{"compound": "bilayer of α-In2Se3 (fourfold side down) on α-In2Se3 (fourfold side up) in AcBbA AbBcA stacking", "system": "under +2% biaxial strain, stacking listed bottom to top, anions in uppercase", "method": "rev-vdW-DF2", "remark": "not checked against measurements; a layer's own planes slip at some shifts, so it may keep its form only by symmetry; sensitive to the choice of valence shells", "bilayer energy minus that of the AcBbA BcCaB stacking order [meV per unit cell]": 103.64, "interlayer distance between facing atomic planes [Å]": 3.841}
{"compound": "a-SiO2 terminated by OH at an areal density of 4.1 nm⁻²", "system": "band of the O-H stretch of OH bonded to Si (one mode per cell) at the reacting site after the step O-H* + O-SiMe2(NMe2)* → (O)2SiMe2* + HNMe2 (earlier: SiMe2(NMe2)2 binds at O-H and loses NMe2 as HNMe2), lateral cell size 1.5 nm²", "method": "r²SCAN+rVV10", "remark": "such values missed their lab check in r2SCAN+rVV10; one small patch, and a learned potential made the glass; the product may have lower forms", "harmonic frequency [1/cm]": 3841, "anharmonic frequency (Morse estimate) [1/cm]": 3653, "ω_harm (D in place of H) [1/cm]": 2797}
{"compound": "clean Mo(110) surface", "system": "reaction Mo(CO)6 → Mo(CO)5* + CO* at a full inhibitor layer of trimethoxy(propyl)silane (bound by Si(nPr)(OMe)3 → SiC5H13O2* + CH2O* + ½ H2; 2.0 per nm²), less one molecule per cell,, 10 Pa gas pressure, 1.54 nm² cell", "method": "transition-state theory on rev-vdW-DF2//r²SCAN+rVV10", "remark": "not checked against measurements; from a constrained structure, not a true saddle; the inhibitors move aside, over an unknown barrier; with estimated vibrations", "log10 of the rate constant from the adsorbed state in s⁻¹ at 250 °C": 12.6, "log10 of the reverse rate constant in s⁻¹ at 250 °C": 8.3, "log10 of the reaction probability at 250 °C": 0.0}
{"compound": "cubic Ir", "space_group": "Fm-3m", "system": "O–vacancy complex, O adjacent to 3 Ir", "method": "DFT-r2SCAN", "d_min(O-Ir) [Å]": 2.00, "off-centre distance of oxygen from the closest ideal iridium site (vacated) [Å]": 1.11}
{"compound": "non-crystalline In–Ga–Zn oxide with [In]:[Ga]:[Zn] = 4:2:3", "system": "In atom (bonded to 5 O and 1 H; to 5 O without the defect; 2.16 Å from the defect) at an O vacancy holding one H (charge +1; as H on metal; the missing O was bonded to 1 In, 1 Ga and 1 Zn; nearest metals Ga at 2.0 Å, Zn at 2.0 Å, In at 2.2 Å, In at 3.2 Å and In at 3.3 Å)", "method": "LAK on r²SCAN geometries", "remark": "such values missed their lab check, which had only other elements; a learned potential made the glass; includes a lasting rearrangement of the glass", "¹¹⁵In NMR quadrupolar coupling parameter C_Q [MHz]": -212}
{"compound": "amorphous InGaZnO4 of low density (5.24 g/cm³)", "system": "Zn atom (bonded to 4 O; 3.19 Å from the defect) at an O vacancy holding two H (charge +2; as one H on metal and a hydroxyl; the missing O was bonded to 2 Ga and 2 Zn; nearest metals Ga at 1.8 Å, Ga at 1.9 Å, Zn at 2.6 Å, Zn at 3.4 Å and Zn at 3.6 Å)", "method": "HSE06 on r²SCAN geometries", "remark": "such values missed their lab check; a learned potential made the glass; includes a lasting rearrangement of the glass; the sign means little, as η is near 1", "zinc-67 quadrupolar coupling C_Q [MHz]": -34.6}
{"compound": "clean W(110) surface", "system": "surface W atom (bonded to 10 W, and to F of the adsorbate; level with the adsorbate-free surface's top heavy atom; one of 4 alike) beside reacted XeF2 (split into Xe (on W) and 2 × F (on W)), at a coverage of 0.88/nm²", "method": "r²SCAN on r²SCAN+rVV10 geometries", "remark": "other products may be lower", "atoms-in-molecules (AIM) charge on W in the ground state [e]": 0.23, "Bader charge of W with the core hole (hole charge included) [e]": -0.30}
{"compound": "gaseous As(SH)", "system": "name: (sulfanyl)arsenic", "method": "ωB97X-D3(BJ)", "zero-point energy [eV]": 0.241}
{"compound": "OSG network (SiCOH) of composition Si30C10O55H30 with a third as many CH3 groups as silicon atoms", "system": "one CO molecule, site of lowest insertion energy in one supercell, nearest atom of the unperturbed glass 3.03 Å from its center, tightest contact C–H 2.91 Å", "method": "PBE0-D3(BJ) on r²SCAN+rVV10 geometries", "remark": "not checked against measurements; the glass is a bond-switching model", "solution energy (relative to the free gas, negative if bound) [eV]": -0.25}
{"compound": "gas-phase reaction Mo(OtBu)5 → Mo(OtBu)4 + OtBu", "method": "ωB97M(2)//PBE0-D3(BJ)", "remark": "not checked against measurements; a ground state's spin is unsure", "reaction enthalpy for bond cleavage at 298 K [kJ mol⁻¹]": 272.5}
{"compound": "*RuO4 → *RuO3 + *O on Ru(0001) predosed with oxygen to 5.9 atoms nm⁻²", "system": "simulation cell of 1.02 nm² in the surface plane", "method": "RPBE//rev-vdW-DF2", "remark": "no saddle was found on the path; the clean surface's value is doubtful; the top lies below the separated reactants or products", "highest energy along the proposed pathway minus the clean-surface value, both relative to the gas phase [eV]": 1.15}
{"compound": "bond-breaking step that turns adsorbed CCN into adsorbed C2 plus nitrogen adatom on Al/Ni-terminated NiAl(110)", "method": "harmonic transition-state theory on RPBE//rev-vdW-DF2", "log10 of the rate constant of the forward reaction in s⁻¹ at 200 °C": -12.4, "log10 of the rate constant of the forward reaction in s⁻¹ at 300 °C": -8.2, "log10 of the rate constant of the forward reaction in s⁻¹ at 400 °C": -5.2, "log10(k_rev/s⁻¹) at 300 °C, per site at unit coverages": -4.5}
{"compound": "bare TiN(100)", "system": "ordered monolayer of the alkyne C14H26 (R-C≡CH → RCC* + ½ H2, R = dodecyl), 4.48 molecules per nm², 2 per cell", "method": "optB88-vdW on rev-vdW-DF2 geometries", "remark": "not checked against measurements", "monolayer formation energy per molecule from the uncoated substrate and the vapor (negative values favorable) [eV]": -1.78}
{"compound": "vapor-phase ligand metathesis of Rh(CH2CHCH2)3 with Al(CH3)2Cl giving Rh(CH2CHCH2)2Cl and Al(CH2CHCH2)(CH3)2", "method": "ωB97X-D3(BJ)", "new Rh–Cl bond length in the first product [Å]": 2.34, "Rh-Cl Mayer BO (bond formed, product 1)": 0.78, "Hirshfeld atomic charge of rhodium in product 1 [e]": 0.38, "newly formed Al–C bond distance in product 2 [Å]": 2.00, "Mayer bond order of the new Al-C bond in the second product": 1.48, "charge on the aluminum centre in the second product by Hirshfeld partitioning [e]": 0.49}
{"compound": "rock salt GaN with Ca on 8.33% of the cation sites and Ta on 4.17% of the cation sites", "system": "stress-free, one quasi-random Ga42Ca4Ta2N48 cell", "method": "r²SCAN+rVV10", "volume/cation [Å³]": 19.71}
{"compound": "rutile TiO2", "system": "(111) film strained 25% of the way to the lattice of RhO2, space group Imma, the ideal rutile cell's axes a ≤ b, single domain at 0 K and fixed strain", "method": "DFT-PBEsol", "remark": "the same calculation in r2SCAN+rVV10 missed its lab check; its symmetry isn't settled; undoped rutile TiO2 comes out much too soft", "relative permittivity normal to the film between −1 and +1 MV/cm": 337, "electric-field-induced polarisation normal to the film plane at 1 MV/cm [μC/cm2]": 29.73, "out-of-plane energy storage density at 1 MV/cm [J/cm³]": 10.93}
{"compound": "aqueous C6H6NO6³⁻", "system": "singlet; ligand, in any protonation state: nitrilotriacetate", "method": "B3LYP-D4/C-PCM with no outer waters", "zero-point energy (ZPE) [kJ mol⁻¹]": 333.8}
{"compound": "rhombohedral ScI3", "space_group": "R-3", "method": "RPBE//rev-vdW-DF2", "remark": "not checked against measurements", "harmonic formation enthalpy at 298 K relative to solid Sc and gaseous I2 at 1 bar [eV atom⁻¹]": -1.245}
{"compound": "CH3OH on a ScSi(010) surface terminated by both Sc and Si atoms (indexed with c < a < b)", "method": "optB88-vdW//rev-vdW-DF2", "remark": "the same calculation in rev-vdW-DF2 missed its lab check on binding energies; the program warned about an electronic state", "Gibbs adsorption energy within the harmonic approximation at 200 °C and 10 Pa [eV]": 0.16, "Gibbs adsorption energy within the harmonic approximation at 300 °C and 10 Pa [eV]": 0.39, "Gibbs adsorption energy within the harmonic approximation at 400 °C and 10 Pa [eV]": 0.62}
{"compound": "a-TiO2 with an OH site density of 4.1 sites/nm²", "system": "reaction MoCl5 → MoCl4* + Cl* at a full inhibitor layer of butylphosphonic acid (bound by BuPO3H2 + OH* → PC4H10O3* + H2O; 3.4 per nm²), 10 Pa gas pressure, 1.46 nm² cell", "method": "transition-state theory on HSE06-D3(BJ)//r²SCAN+rVV10", "remark": "not checked against measurements; a higher saddle may lie on the way; an unconfirmed saddle; one patch of a glass that a learned potential made; with estimated vibrations", "log10 of the rate constant from the adsorbed state in s⁻¹ at 400 °C": 0.9}
{"compound": "one lead atom on an unsupported 1H-WS2 monolayer with two neighbouring columns of sulfur removed", "method": "rev-vdW-DF2 on r²SCAN+rVV10 geometries", "remark": "the same calculation in r2SCAN+rVV10 missed its lab check", "binding energy at the most stable site, relative to the free atom (positive = bound) [eV]": 3.24, "energy at the penetration transition state, referenced to the free atom [eV]": 1.26, "ΔE_min (ref. adatom on pristine sheet) [eV]": -2.25, "energy at the through-sheet saddle point with respect to an adatom on the defect-free sheet [eV]": 2.25}
{"compound": "outward diffusion of N at the Al/Ir-terminated IrAl(110) surface", "system": "2.0 N atoms/nm², from its most stable site up to 2.15 Å deep to that on the surface", "method": "rev-vdW-DF2 + harmonic transition-state theory", "remark": "not checked against measurements", "lg(k/s⁻¹) at 200 °C": 11.9, "lg(k/s⁻¹) at 300 °C": 12.1, "lg(k/s⁻¹) at 400 °C": 12.2}
{"compound": "gaseous InF(OH)", "system": "name: fluoro(hydroxo)indium", "method": "B2GP-PLYP-D3(BJ)//ωB97X-D3(BJ)", "remark": "not checked against measurements", "vertical IE [eV]": 9.31, "adiabatic IE [eV]": 8.35, "VEA [eV]": 2.33, "adiabatic electron affinity EA_ad [eV]": 2.83, "VDE of the anion [eV]": 3.18}
{"compound": "unsupported (110) nanosheet comprising 8 cationic layers of m-Hf0.5Zr0.5O2 (P21/c)", "system": "Hf and Zr ordered on alternate planes, bare 2×1 slab", "method": "r²SCAN+rVV10", "remark": "not checked against measurements", "mean Bader charge of the cations in cation layer 7 from the higher-vacuum-level face [e]": 2.64, "mean Bader charge of the cations in cation layer 8 from the higher-vacuum-level face [e]": 2.58}
{"compound": "amorphous Si2N2O functionalized with NH2 at 1.7/nm², OH at 3.4/nm² and NH at 3.4/nm²", "system": "reaction O-H* + Hf(NMe2)4 → O-Hf(NMe2)3* + HNMe2 (with further changes of bonds; Hf(NMe2)4 = tetrakis(dimethylamido)hafnium), lateral cell area: 1.18 nm²", "method": "ωB97M-V//r²SCAN+rVV10", "remark": "r2SCAN+rVV10 missed its lab check on barriers; crowded by its periodic images; its edge-sharing tetrahedra may be unusually reactive; one patch of a glass that a learned potential made; the adsorbed molecule has a nearly broken bond; the slab has a lower form", "activation barrier relative to the adsorbed state [eV]": 0.00}
{"compound": "non-crystalline SiCN hydrogenated to 39 at.% H (cell formula Si36N22C28H54)", "system": "reaction Si-CH3 + HCl → Si-Cl + CH4 of one molecule with one Si-CH3 bond, at one 1.87 Å bond picked for a low transition state and for a low product, with the attacked Si bonded to 2 N and 2 C, and the leaving C to 3 H and 1 Si at angles of 110°, 111° and 113° to the bond, in the product", "method": "r²SCAN+rVV10", "remark": "the glass is a bond-switching model", "r(Si_attacked–Cl_molecule) [Å]": 2.10}
{"compound": "orthorhombic Ta3I7", "space_group": "Cmce", "method": "optB88-vdW//rev-vdW-DF2", "remark": "not checked against measurements", "harmonic formation enthalpy at 298 K relative to solid Ta and gaseous I2 at 1 bar [eV atom⁻¹]": -0.783}
{"compound": "rutile-type TiO2 with 1 Ga on the Ti sublattice and 1 Cl on the O sublattice per 8-formula-unit cell", "system": "most stable ordering identified (Cm), optimized at zero stress, undistorted rutile axes labeled so that a ≤ b", "method": "DFT (LDA)", "remark": "the same calculation in r2SCAN+rVV10 missed its lab check; the cell is polar, so this may be a frozen ferroelectric's response; undoped rutile TiO2 comes out much too soft", "soft phonon frequency for polarization along a [1/cm]": 36, "soft-mode frequency along the b axis [1/cm]": 36, "soft TO mode frequency for E ∥ c [1/cm]": 119, "fractional soft-mode contribution to ε_ion along a": 0.54, "fractional soft-mode contribution to ε_ion along b": 0.54, "relative contribution of the soft mode to the lattice dielectric constant along c": 0.35}
{"compound": "Pt(111)/wz-Al0.67Sc0.33N(0001)/Pt(111) heterostructure under short-circuit conditions", "system": "8 cation planes thick, ordered alloy with zigzag chains of the rarer cation, fcc Pt strained to fit the film, abrupt single-domain model, with 1/3 N removed and 1/3 O added for each outermost cation at its top interface, polarized toward the top interface", "method": "PBEsol on r²SCAN+rVV10 geometries", "remark": "not checked against measurements; includes any change in the interface's reconstruction", "energy change from the stoichiometric interface (relative to N2 and O2 at 0 K, uncorrected) [eV per N replaced]": -3.49}
{"compound": "gaseous TiF4(C2H4)", "method": "PBE0-D3(BJ)", "shortest center-to-ligand Ti-F distance [Å]": 1.740, "longest Ti-F bond length, centre to ligand [Å]": 1.750, "Ti-C bond length (central atom to ligand) [Å]": 3.162, "IAO partial charge of the central Ti atom [e]": 1.78, "Bader partial charge on the Ti centre [e]": 2.48}
{"compound": "an isolated pair of neutral Mo and Lu atoms", "system": "lowest electronic state found, relative to the separate atoms", "method": "scalar-relativistic Hartree-Fock", "remark": "not checked against measurements", "pair interaction energy at an interatomic distance of 0.35 Å [eV]": 10002.3, "pair interaction energy at an interatomic distance of 0.4 Å [eV]": 6852.4, "pair interaction energy at an interatomic distance of 0.45 Å [eV]": 4807.8, "pair interaction energy at an interatomic distance of 0.5 Å [eV]": 3384.7, "pair interaction energy at an interatomic distance of 0.6 Å [eV]": 1763.2, "pair interaction energy at an interatomic distance of 0.7 Å [eV]": 997.7}
{"compound": "the reaction 3 RhCp(CO)2(g) + 2 Si2H6(g) → Rh3Si4(s) + 3 CpH(g) + 6 CO(g) + 9/2 H2(g)", "method": "CCSD(T) with measured sublimation enthalpies and rev-vdW-DF2's formation energy of the solid", "ΔrH(298 K) [eV]": -4.14}